orthorhombic PdSe2 in Pbca was studied in r2SCAN + spin-orbit coupling (remark: The undoped crystal's own electrons and holes change the coefficient by 10 μV/K or more up to 10²⁰ per cm³ at 300 K, up to 10²⁰ at 600 K and up to 10²⁰ at 900 K, and the second set's often at heavier doping and lower temperature too. Those values, of which some even have their sign reversed, hang on the overlap, and on giving electrons and holes the same relaxation time. r2SCAN can close a real gap. HSE06 gives these bands a gap of 0.57 eV), where its undoped carriers of each sign (300 K) equals 2.4e+19 per cm³, its undoped carriers of each sign (600 K) equals 6.6e+19 per cm³ and its undoped carriers of each sign (900 K) equals 1.3e+20 per cm³.

CdC7H2O6·3H2O in P1 was studied in r2SCAN meta-GGA, where its powder d equals 1.57 pm/V, its largest d with pump and harmonic polarised alike equals 3.50 pm/V and its Miller ratio equals 0.265 pm/V.

1T-PtS2 was studied in r2SCAN + spin-orbit coupling (remark: The undoped crystal's own electrons and holes change the coefficient by 10 μV/K or more up to 10¹⁸ per cm³ at 600 K and up to 10¹⁹ at 900 K, and the second set's often at heavier doping and lower temperature too. Those values, of which some even have their sign reversed, hang on the gap, and on giving electrons and holes the same relaxation time. r2SCAN usually makes a gap too narrow. HSE06 gives these bands a gap of 1.30 eV), where its undoped Seebeck coefficient with scattering by density of states (600 K) equals -428 μV/K and its undoped Seebeck coefficient with scattering by density of states (900 K) equals -190 μV/K.

Conduction-band electrons in CaLa2B10O19 in C2 was studied in r2SCAN + spin-orbit coupling (remark: The electrons are so heavy that they may hop rather than move in bands, which the calculation assumes), where its Seebeck coefficient at 300 K (doping 1e+18 per cm³) equals -851 μV/K, its Seebeck coefficient at 300 K (doping 1e+19 per cm³) equals -653 μV/K, its Seebeck coefficient at 300 K (doping 1e+20 per cm³) equals -454 μV/K and its Seebeck coefficient at 300 K (doping 1e+21 per cm³) equals -256 μV/K.